Relaxed structures from a DFT study of a Ga vacancy near the interface of pseudomorphic Al0.5Ga0.5N on GaN(0001)

They can include metastable forms and reference structures, such as a clean host or a free molecule. Learned potentials proposed many of the starting structures, and made any amorphous part.

A periodic cell (Al80Ga239N320, charge +3), relaxed in HSE06:
639
Lattice="12.7344 11.0283 0 -12.7344 11.0283 0 0 0 25.6158" pbc="T T T"
N -5.844 12.98 0.215
N -0.02 1.847 0.716
N -4.778 4.592 0.677
N -1.592 4.595 0.718
N 1.594 4.587 0.667
N 4.785 4.57 0.683
N -6.369 7.345 0.682
N -3.175 7.339 0.721
N 0.004 7.343 0.675
N 3.196 7.337 0.711
N 6.376 7.342 0.674
N -11.138 10.109 0.716
N -7.96 10.073 0.672
N -1.58 10.1 0.686
N 1.605 10.101 0.72
N 4.779 10.1 0.673
N 7.964 10.106 0.718
N 11.143 10.112 0.673
N -9.58 12.869 0.667
N -3.086 12.871 0.701
N 0.039 12.865 0.721
N 3.196 12.859 0.674
N 6.372 12.863 0.719
N 9.541 12.866 0.674
N -1.561 15.631 0.721
N 1.603 15.615 0.676
N 4.784 15.618 0.721
N -4.714 15.655 0.682
N -3.166 18.387 0.715
N 0.008 18.379 0.674
N 3.187 18.356 0.72
N -4.756 10.059 0.75
Ga -6.316 14.761 1.248
Ga -3.193 3.671 1.335
Ga -4.779 6.42 1.337
Ga 1.585 6.426 1.336
Ga -9.58 9.137 1.345
Ga 0.013 9.175 1.34
Ga 6.367 9.199 1.336
Ga -11.206 11.937 1.345
Ga -4.598 11.854 1.339
Ga 4.781 11.942 1.335
Ga 11.119 11.947 1.335
Ga 7.962 11.951 1.348
Ga 3.193 14.694 1.336
Ga 6.376 14.701 1.349
Ga 1.589 17.444 1.337
Ga -0.009 20.214 1.331
Ga -0.01 3.679 1.35
Ga 3.147 3.653 1.357
Ga -1.582 6.425 1.35
Ga 4.793 6.463 1.363
Ga -6.373 9.156 1.359
Ga -3.141 9.152 1.366
Ga 3.198 9.193 1.351
Ga 9.563 9.209 1.352
Ga -8.255 11.764 1.393
Ga -1.515 11.921 1.362
Ga 1.629 11.942 1.354
Ga -3.114 14.694 1.383
Ga 0.039 14.7 1.359
Ga 4.785 17.448 1.351
Ga -4.76 17.514 1.367
Ga -1.566 17.474 1.357
N -6.353 14.671 3.187
N -3.182 3.671 3.292
N 0.007 3.674 3.299
N 3.188 3.67 3.287
N -4.772 6.428 3.294
N -1.584 6.43 3.301
N 1.598 6.425 3.288
N 4.789 6.417 3.292
N -9.548 9.186 3.296
N -6.365 9.182 3.302
N -3.17 9.185 3.309
N 0.009 9.181 3.295
N 3.195 9.178 3.299
N 6.37 9.179 3.29
N 9.555 9.184 3.3
N -11.14 11.945 3.294
N -7.959 11.939 3.257
N -4.765 11.945 3.252
N -1.577 11.936 3.306
N 1.604 11.939 3.303
N 4.78 11.937 3.292
N 7.964 11.941 3.3
N 11.141 11.942 3.291
N -3.17 14.698 3.305
N 0.009 14.698 3.306
N 3.187 14.696 3.294
N 6.373 14.7 3.301
N -4.772 17.454 3.298
N -1.586 17.458 3.302
N 1.592 17.454 3.294
N 4.781 17.457 3.303
N 0 20.214 3.289
Ga -0.008 1.835 3.938
Ga -4.771 4.589 3.939
Ga -1.593 4.59 3.937
Ga 1.588 4.596 3.943
Ga 4.787 4.578 3.913
Ga -6.361 7.335 3.946
Ga -3.179 7.339 3.942
Ga 0.005 7.346 3.941
Ga 3.186 7.344 3.938
Ga 6.373 7.354 3.947
Ga -11.146 10.101 3.937
Ga -4.768 10.091 3.935
Ga 1.601 10.101 3.939
Ga 4.782 10.106 3.94
Ga 7.962 10.107 3.937
Ga 11.146 10.107 3.939
Ga -9.567 12.87 3.95
Ga -6.354 12.854 3.903
Ga -3.161 12.858 3.944
Ga 0.019 12.86 3.949
Ga 3.195 12.861 3.941
Ga 6.37 12.861 3.935
Ga 9.551 12.864 3.939
Ga -4.767 15.613 3.921
Ga 1.604 15.618 3.943
Ga 4.78 15.615 3.937
Ga -3.172 18.38 3.946
Ga 0.008 18.38 3.942
Ga 3.186 18.367 3.939
Ga -7.954 10.076 3.952
Ga -1.576 10.097 3.951
Ga -1.571 15.626 3.951
N -6.365 12.86 5.849
N 0.003 1.834 5.888
N -4.772 4.592 5.891
N -1.588 4.591 5.89
N 1.599 4.589 5.89
N 4.789 4.581 5.862
N -6.364 7.349 5.894
N -3.181 7.348 5.893
N 0.006 7.346 5.892
N 3.19 7.342 5.887
N 6.37 7.345 5.891
N -11.14 10.106 5.887
N -7.956 10.109 5.888
N -4.773 10.11 5.882
N -1.586 10.104 5.898
N 1.597 10.102 5.891
N 4.78 10.102 5.891
N 7.961 10.102 5.889
N 11.144 10.104 5.891
N -9.545 12.861 5.885
N -3.182 12.859 5.885
N 0.005 12.862 5.897
N 3.188 12.861 5.893
N 6.369 12.861 5.889
N 9.553 12.862 5.891
N -4.779 15.611 5.868
N -1.589 15.619 5.896
N 1.595 15.62 5.894
N 4.778 15.62 5.891
N -3.182 18.373 5.893
N 0.002 18.377 5.892
N 3.186 18.378 5.89
Ga -3.182 3.672 6.53
Ga 0.001 3.672 6.531
Ga 3.19 3.674 6.526
Ga -4.772 6.427 6.533
Ga -1.589 6.428 6.532
Ga 1.596 6.429 6.533
Ga 4.78 6.423 6.526
Ga -9.553 9.185 6.532
Ga -6.362 9.185 6.531
Ga -3.179 9.185 6.532
Ga 0.007 9.184 6.534
Ga 3.189 9.183 6.531
Ga 6.37 9.187 6.533
Ga 9.552 9.187 6.532
Ga -11.144 11.941 6.532
Ga -7.953 11.944 6.527
Ga -4.774 11.942 6.527
Ga -1.585 11.941 6.535
Ga 1.599 11.94 6.534
Ga 4.78 11.943 6.53
Ga 7.96 11.943 6.529
Ga 11.143 11.943 6.529
Ga -6.363 14.694 6.526
Ga -3.181 14.699 6.527
Ga 0.006 14.7 6.537
Ga 3.188 14.7 6.532
Ga 6.37 14.7 6.529
Ga -4.773 17.453 6.528
Ga -1.588 17.458 6.537
Ga 1.595 17.457 6.532
Ga 4.777 17.456 6.532
Ga 0.001 20.215 6.531
N -3.182 3.674 8.482
N 0.002 3.674 8.485
N 3.189 3.674 8.477
N -4.774 6.432 8.484
N -1.591 6.431 8.486
N 1.594 6.429 8.484
N 4.777 6.424 8.481
N -9.549 9.19 8.485
N -6.366 9.191 8.481
N -3.185 9.19 8.486
N 0.001 9.187 8.486
N 3.185 9.184 8.486
N 6.368 9.183 8.484
N 9.551 9.185 8.486
N -11.139 11.946 8.484
N -7.954 11.948 8.476
N -4.778 11.947 8.48
N -1.593 11.946 8.486
N 1.592 11.943 8.488
N 4.776 11.943 8.483
N 7.959 11.943 8.484
N 11.144 11.944 8.482
N -6.366 14.698 8.477
N -3.186 14.701 8.479
N 0 14.701 8.49
N 3.184 14.701 8.485
N 6.368 14.702 8.485
N -4.775 17.453 8.48
N -1.592 17.458 8.489
N 1.593 17.46 8.484
N 4.776 17.46 8.486
N 0.001 20.216 8.482
Ga -0.001 1.835 9.121
Ga -4.774 4.593 9.119
Ga -1.593 4.593 9.122
Ga 1.595 4.592 9.119
Ga 4.777 4.59 9.125
Ga -3.185 7.35 9.123
Ga 0.002 7.35 9.121
Ga 3.185 7.347 9.123
Ga 6.369 7.347 9.121
Ga -6.365 7.35 9.119
Ga -11.143 10.106 9.122
Ga -7.957 10.109 9.12
Ga -4.776 10.108 9.124
Ga -1.59 10.107 9.121
Ga 1.592 10.105 9.124
Ga 4.777 10.107 9.12
Ga 7.958 10.106 9.122
Ga 11.144 10.107 9.119
Ga -9.547 12.865 9.12
Ga -6.367 12.863 9.128
Ga -3.183 12.865 9.123
Ga 0 12.862 9.125
Ga 3.186 12.864 9.12
Ga 6.367 12.863 9.121
Ga 9.552 12.865 9.118
Ga -4.774 15.619 9.123
Ga -1.594 15.619 9.125
Ga 1.595 15.622 9.121
Ga 4.775 15.62 9.122
Ga -3.186 18.376 9.124
Ga 0.002 18.379 9.121
Ga 3.184 18.377 9.123
N -0.004 1.836 11.078
N -4.775 4.597 11.074
N -1.596 4.594 11.079
N 1.595 4.594 11.075
N 4.774 4.59 11.084
N 3.183 7.347 11.082
N 6.368 7.348 11.078
N -6.366 7.355 11.073
N -3.188 7.352 11.08
N 0.001 7.353 11.075
N -11.146 10.108 11.078
N -7.958 10.113 11.075
N -4.779 10.111 11.082
N -1.592 10.11 11.076
N 1.588 10.106 11.082
N 4.776 10.108 11.074
N 7.955 10.106 11.079
N 11.143 10.109 11.073
N -9.547 12.868 11.076
N -6.371 12.866 11.085
N -3.186 12.868 11.079
N -0.005 12.863 11.082
N 3.184 12.866 11.075
N 6.363 12.864 11.079
N 9.551 12.867 11.072
N -4.777 15.621 11.079
N -1.599 15.619 11.084
N 1.592 15.624 11.076
N 4.772 15.622 11.079
N -3.19 18.375 11.082
N 0 18.38 11.075
N 3.18 18.379 11.079
Ga -3.188 3.675 11.716
Ga -0.001 3.677 11.704
Ga 3.181 3.675 11.722
Ga -4.779 6.432 11.718
Ga -1.593 6.435 11.707
Ga 1.587 6.432 11.716
Ga 4.776 6.431 11.712
Ga -9.551 9.191 11.705
Ga -6.371 9.188 11.718
Ga -3.183 9.191 11.709
Ga -0.005 9.189 11.719
Ga 3.184 9.191 11.706
Ga 6.363 9.188 11.716
Ga 9.551 9.191 11.705
Ga -11.143 11.948 11.704
Ga -7.961 11.946 11.723
Ga -4.776 11.948 11.715
Ga -1.596 11.945 11.72
Ga 1.593 11.948 11.707
Ga 4.772 11.946 11.716
Ga 7.959 11.948 11.704
Ga 11.137 11.946 11.715
Ga -6.366 14.704 11.718
Ga -3.189 14.703 11.726
Ga 0.001 14.704 11.707
Ga 3.181 14.703 11.717
Ga 6.368 14.705 11.705
Ga -4.779 17.456 11.724
Ga -1.591 17.461 11.706
Ga 1.589 17.46 11.717
Ga 4.776 17.462 11.706
Ga -0.004 20.217 11.716
N -3.218 3.661 13.683
N 0.026 3.696 13.659
N 3.153 3.663 13.694
N -4.809 6.419 13.685
N 1.556 6.419 13.684
N 4.803 6.447 13.673
N -1.567 6.455 13.662
N -9.522 9.21 13.659
N -6.399 9.175 13.685
N -3.157 9.211 13.664
N -0.036 9.176 13.688
N 3.21 9.21 13.661
N 6.334 9.173 13.684
N 9.578 9.209 13.66
N -7.988 11.933 13.695
N -1.627 11.932 13.689
N 4.742 11.931 13.684
N 11.109 11.932 13.682
N -11.116 11.967 13.658
N -4.752 11.969 13.675
N 1.618 11.967 13.663
N 7.986 11.966 13.659
N -6.34 14.723 13.679
N -3.221 14.69 13.7
N 0.027 14.723 13.663
N 3.151 14.689 13.684
N 6.395 14.724 13.659
N -4.809 17.439 13.698
N 1.559 17.445 13.684
N -1.563 17.48 13.662
N 4.804 17.482 13.661
N -0.033 20.202 13.682
Ga -0.003 1.841 14.272
Al -4.78 4.598 14.262
Ga -1.596 4.6 14.274
Al 1.582 4.599 14.259
Ga 4.777 4.596 14.293
Al -6.371 7.353 14.265
Ga -3.186 7.357 14.279
Al -0.008 7.355 14.263
Ga 3.178 7.358 14.273
Al 6.363 7.356 14.263
Ga -11.144 10.111 14.273
Al -7.962 10.106 14.263
Ga -4.777 10.109 14.279
Al -1.598 10.111 14.269
Ga 1.589 10.113 14.276
Al 4.771 10.112 14.261
Ga 7.959 10.114 14.273
Al 11.139 10.111 14.26
Al -9.559 12.865 14.26
Ga -6.368 12.872 14.295
Al -3.186 12.866 14.268
Ga -0.001 12.869 14.278
Al 3.18 12.868 14.262
Ga 6.366 12.871 14.274
Al 9.545 12.869 14.26
Al -4.783 15.621 14.286
Ga -1.589 15.628 14.276
Al 1.59 15.624 14.262
Ga 4.776 15.627 14.275
Ga -3.18 18.385 14.274
Al -0.002 18.382 14.262
Ga 3.184 18.382 14.275
N 0.021 1.859 16.232
N -4.813 4.583 16.16
N -1.572 4.619 16.235
N 1.547 4.583 16.158
N -6.403 7.34 16.165
N -0.041 7.339 16.163
N 6.331 7.341 16.164
N -3.162 7.377 16.242
N 3.203 7.375 16.235
N -11.118 10.127 16.233
N -7.995 10.088 16.161
N -4.752 10.129 16.241
N -1.633 10.095 16.171
N 1.613 10.13 16.238
N 4.738 10.095 16.161
N 7.984 10.13 16.235
N 11.107 10.095 16.158
N -9.594 12.848 16.158
N -3.218 12.849 16.17
N 0.022 12.885 16.241
N 3.147 12.851 16.16
N 6.391 12.888 16.234
N 9.513 12.853 16.158
N -4.82 15.601 16.207
N -1.565 15.644 16.241
N 1.557 15.607 16.16
N 4.801 15.645 16.235
N -3.155 18.402 16.237
N -0.035 18.365 16.16
N 3.209 18.399 16.235
N 4.804 4.61 16.277
N -6.345 12.893 16.278
Ga -3.201 3.676 16.797
Al -0.01 3.683 16.791
Ga 3.149 3.667 16.783
Ga -4.79 6.432 16.803
Al -1.597 6.442 16.797
Ga 1.572 6.435 16.795
Al 4.772 6.456 16.784
Al -9.553 9.192 16.794
Ga -6.379 9.187 16.809
Al -3.187 9.197 16.807
Ga -0.015 9.19 16.801
Al 3.182 9.203 16.792
Ga 6.354 9.198 16.796
Al 9.554 9.203 16.791
Al -11.152 11.949 16.791
Ga -7.989 11.932 16.787
Al -4.766 11.945 16.796
Ga -1.602 11.944 16.809
Ga 4.763 11.949 16.797
Ga 11.125 11.947 16.795
Al 1.594 11.955 16.795
Al 7.959 11.957 16.792
Al -6.369 14.708 16.846
Ga -3.18 14.695 16.798
Al 0.008 14.71 16.794
Ga 3.174 14.703 16.797
Al 6.368 14.712 16.794
Ga -4.784 17.477 16.79
Al -1.585 17.47 16.793
Ga 1.582 17.459 16.797
Al 4.777 17.468 16.797
Ga -0.013 20.217 16.797
N 0.014 3.701 18.689
N -1.57 6.463 18.697
N 4.796 6.483 18.687
N -9.528 9.208 18.691
N -3.163 9.221 18.713
N 3.209 9.223 18.692
N 9.582 9.221 18.691
N -8.02 11.915 18.748
N -11.124 11.968 18.687
N -4.735 11.961 18.7
N 1.621 11.974 18.694
N 7.986 11.973 18.69
N 0.039 14.727 18.694
N 6.397 14.73 18.691
N -1.559 17.487 18.695
N 4.808 17.489 18.695
N -3.226 3.664 18.76
N 3.116 3.658 18.75
N -4.813 6.423 18.768
N 1.549 6.424 18.762
N -6.398 9.184 18.778
N -0.041 9.181 18.767
N 6.331 9.18 18.762
N -1.633 11.937 18.781
N 4.74 11.935 18.76
N 11.101 11.935 18.758
N -6.345 14.727 18.85
N -3.198 14.683 18.771
N 3.153 14.691 18.76
N 1.557 17.446 18.76
N -4.804 17.467 18.76
N -0.037 20.205 18.76
Ga -0.006 1.847 19.322
Al -4.789 4.599 19.327
Ga -1.603 4.608 19.323
Al 1.55 4.601 19.318
Ga 4.682 4.654 19.257
Al -6.378 7.355 19.334
Ga -3.187 7.363 19.335
Al -0.02 7.358 19.326
Ga 3.167 7.382 19.321
Al 6.359 7.368 19.319
Ga -11.142 10.116 19.327
Al -7.983 10.093 19.336
Al -1.604 10.11 19.335
Ga 1.59 10.124 19.324
Al 4.765 10.118 19.322
Ga 7.963 10.127 19.321
Al 11.136 10.117 19.322
Ga -6.382 12.765 19.282
Al -9.581 12.856 19.323
Al -3.193 12.862 19.347
Ga 0.009 12.876 19.325
Al 3.177 12.87 19.323
Ga 6.37 12.879 19.323
Al 9.537 12.871 19.323
Ga -1.56 15.638 19.321
Al 1.594 15.625 19.323
Ga 4.783 15.634 19.325
Al -4.712 15.667 19.282
Ga -3.163 18.409 19.32
Al -0.001 18.385 19.323
Ga 3.188 18.386 19.327
Ga -4.771 10.116 19.361
N -4.818 4.587 21.223
N 1.535 4.585 21.216
N -6.405 7.348 21.231
N -0.046 7.342 21.224
N 6.329 7.331 21.222
N -8.004 10.091 21.22
N -1.638 10.098 21.234
N 4.737 10.091 21.22
N 11.104 10.095 21.218
N 3.147 12.849 21.22
N -9.608 12.856 21.208
N 9.505 12.854 21.218
Al -6.39 14.705 21.188
N -4.789 15.62 21.214
N 1.562 15.606 21.218
N -0.033 18.366 21.22
N 0.014 1.865 21.285
N -1.58 4.628 21.288
N 4.769 4.628 21.272
N -3.168 7.397 21.305
N 3.206 7.375 21.292
N -11.118 10.133 21.292
N 1.615 10.131 21.291
N 7.984 10.13 21.288
N -6.372 12.876 21.277
N -3.247 12.854 21.269
N 0.025 12.887 21.294
N 6.393 12.89 21.288
N -1.553 15.648 21.293
N 4.805 15.647 21.29
N -3.153 18.404 21.292
N 3.21 18.399 21.29
N -4.764 10.188 21.36
Al -0.024 3.684 21.846
Ga 3.134 3.658 21.82
Ga 1.564 6.435 21.846
Al 4.772 6.45 21.83
Al 3.183 9.205 21.847
Ga 6.354 9.199 21.85
Al 9.555 9.209 21.847
Ga 11.119 11.95 21.85
Ga -3.167 14.709 21.838
Al 0.022 14.709 21.849
Ga -4.783 17.479 21.831
Al -1.576 17.477 21.849
Ga -3.208 3.677 21.853
Ga -4.795 6.436 21.861
Al -1.603 6.45 21.857
Al -9.554 9.194 21.864
Ga -6.4 9.197 21.868
Al -3.195 9.218 21.876
Ga -0.016 9.191 21.856
Ga -8.015 11.935 21.935
Ga -1.596 11.942 21.852
Ga 4.765 11.949 21.852
Al -11.158 11.955 21.858
Al -4.829 12.016 21.901
Al 1.6 11.954 21.853
Al 7.957 11.959 21.854
Ga 3.181 14.702 21.852
Al 6.369 14.713 21.856
Ga 1.585 17.458 21.853
Al 4.777 17.469 21.858
Ga -0.013 20.221 21.853
N -0.006 3.701 23.745
N 4.815 6.446 23.741
N 3.219 9.218 23.748
N 9.583 9.227 23.747
N 0.068 14.715 23.75
N 3.09 3.649 23.794
N -3.233 3.661 23.815
N -4.815 6.423 23.823
N 1.55 6.415 23.815
N -1.571 6.469 23.756
N -9.54 9.172 23.761
N -6.413 9.182 23.834
N -0.039 9.176 23.82
N 6.333 9.157 23.814
N -3.175 9.256 23.777
N -8.14 11.855 23.8
N -1.612 11.928 23.819
N 4.746 11.922 23.814
N 11.084 11.933 23.812
N -11.165 11.979 23.756
N 1.638 11.964 23.751
N 7.985 11.967 23.751
N -3.144 14.699 23.814
N 3.163 14.679 23.815
N 6.402 14.725 23.754
N -4.8 17.442 23.804
N 1.553 17.429 23.816
N -1.548 17.492 23.753
N 4.81 17.479 23.756
N -0.042 20.203 23.816
N -4.821 12.121 23.948
Ga -0.031 1.844 24.374
Al -4.787 4.597 24.394
Ga -1.619 4.608 24.381
Al 1.507 4.594 24.386
Al -6.381 7.348 24.397
Ga -3.192 7.363 24.387
Al -0.019 7.357 24.393
Ga 3.144 7.403 24.381
Al 6.371 7.357 24.4
Ga -11.139 10.117 24.366
Al -7.999 10.131 24.361
Ga -4.813 10.077 24.442
Al -1.593 10.107 24.406
Ga 1.593 10.119 24.386
Al 4.777 10.112 24.391
Ga 7.959 10.124 24.383
Al 11.142 10.124 24.388
Al -9.564 12.817 24.36
Al -3.06 12.915 24.445
Ga 0.043 12.866 24.389
Al 3.194 12.863 24.391
Ga 6.371 12.874 24.383
Al 9.532 12.87 24.39
Al 1.618 15.618 24.392
Ga 4.788 15.624 24.384
Ga -1.477 15.657 24.391
Ga -3.129 18.444 24.385
Al 0.017 18.392 24.39
Ga 3.184 18.367 24.378
Ga 4.426 4.761 24.463
Al -4.41 15.805 24.508
N -5.649 13.061 24.596
